First-principles data

## Pd2Se3 [#60]
HSEsol results
computed band-gap energy: 0.00 eV